Simulation summary

Within PBE0, a Sn_As center in Ca2AsI [P3m1, #156] (11.1% Sn doping) (remark: doubtful) is found to have a calculated widest gap in the density of states around E_F of 1.591 eV. A V_Te (q = 0) center (site 1 of 2) in BaMo6Te6 [P-6, #174] (26-atom simulation cell, with respect to the elemental phases) was studied in PBEsol, where its formation enthalpy equals 2.56 eV. Within LDA, Zn2HfGeO6 [R3, #146] (remark: doubtful) is found to have a reciprocal of the direction-averaged inverse hole effective mass of 1.313 m_0. A Bi_Sn center (site 2 of 3) in Sn3GeSi6 [R3m, #160] (substituted fraction x = 1/12) was studied in HSE06, where its calculated widest gap in the density of states around E_F equals 0.210 eV and its calculated E_gap (HOMO-LUMO) equals 0.000 eV. YbPt3 [Pm-3m, #221] was studied in r2SCAN, where its ρ_calc equals 18.67 g/cm^3. Within PBEsol+DMFT, pyrite-type palladium dinitride is found to have a largest long-lived d-shell local moment in the paramagnetic state of 0.025 μB and a largest equal-time local magnetic moment of any d shell of 0.936 μB. A Sb_Mg center in magnesium tetraboride [Pnma, #62] (12.5% Sb doping) was studied in HSE06, where its calculated E_gap (HOMO-LUMO) equals 0.000 eV. Within LDA, a Ca_Mg center in MgSc2MnO6 [R-3, #148] (substituted fraction x = 1/4) is found to have a net spin magnetisation per cell of 12 μB and a largest atomic spin magnetic moment of 2.880 μB. Within HISS, a (100)-oriented surface of V2AgO6 [P-1, #2] (13.8-Å-thick slab) is found to have a calculated E_g of 2.44 eV. An Au_Pd (q = 0) center (site 2 of 4) in CrPd9Au2 [P4/mmm, #123] (supercell size: 24 atoms) was studied in PBEsol (remark: not the ground state), where its average outward movement of the atoms coordinating the defect site equals 0.013 Å and its largest displacement of a host atom equals 0.024 Å. Within HSE06, a (100)-oriented surface of CaPdGa2Ge [I4mm, #107] (4.1-Å-thick slab) (remark: doubtful: it includes the strain energy of another functional's geometry) is found to have a γ_surf of 0.99 J m-2. A (11-20)-oriented surface of YGaGe [P3m1, #156] (4.1-Å-thick slab) was studied in PBEsol, where its electronic DOS in a window of about ±0.2 eV centered on the Fermi energy equals 0.616 states/eV per atom. AuSn5Sb4 [I4/mmm, #139] was studied in HSE06, where its electronic DOS in a window of about ±0.2 eV centered on the Fermi energy equals 0.460 states/eV per atom. Rb4BeP2 [R-3m, #166] was studied in r2SCAN+SOC (remark: doubtful: it includes the strain energy of another functional's geometry), where its formation energy per atom equals -0.49 eV atom⁻¹. Within r2SCAN+rVV10, the (010) surface of Zr2IrP [P21/m] (3.8 Å film) (remark: doubtful: it includes the strain energy of another functional's geometry) is found to have a γ_surf of 2.14 J m-2. A Fe_Mg center in BaMgBiF [P4/nmm, #129] (substituted fraction x = 1/8) was studied in PBEsol, where its ΔE_sub equals 2.30 eV. Within r2SCAN+SOC, a Zn_In center (8-fold site) in Y3In4 [R-3, #148] (substituted fraction x = 1/16) is found to have an electronic DOS in a window of about ±0.4 eV centered on the Fermi energy of 0.597 states/eV per atom. A (10-10)-oriented surface of Sc3Pt2 [P-3m1, #164] (11.8-Å-thick slab) was studied in PBEsol, where its WF equals 3.83 eV. A (10-10)-oriented surface of UPtSn [P-62m, #189] (19.0-Å-thick slab) was studied in PBEsol, where its γ_surf equals 1.38 J m-2. A V_Cd (q = 0) center (next to 4 Se) in MgCd5S2Se4 [R3, #146] (supercell size: 24 atoms) was studied in PBEsol (remark: doubtful: the moment doesn't fit the electron count, so bands are partly filled on this k-mesh), where its net spin magnetisation per cell equals 1.482 μB and its largest atomic spin magnetic moment equals 0.230 μB. Si substituting for In in InAl5As3Sb3 [P3m1] (1 in 4) was studied in HSE06 (remark: doubtful: it includes the strain energy of another functional's geometry), where its ΔE_sub equals 1.65 eV. Within CAM-B3LYP, BaMgO2 [P4/nmm, #129] is found to have a calculated widest gap in the density of states around E_F of 7.353 eV and a calculated E_gap (HOMO-LUMO) of 7.353 eV. Within r2SCAN, Fe2Co3Pt2 [C2/m] (remark: doubtful: it relaxed to a cell whose proportions differ from the given one's by over 8%) is found to have a speed of sound (longitudinal, polycrystalline) of 4.776 km/s, a transverse acoustic velocity v_T in polycrystalline form of 2.248 km/s and an elastic-constant Debye temperature T_D of 322.4 K. A neutral Ca vacancy in CaYPd4Ga2 [P-6m2] (32-atom cell) was studied in HSE06, where its electronic DOS in a window of about ±0.4 eV centered on the Fermi energy equals 0.378 states/eV per atom.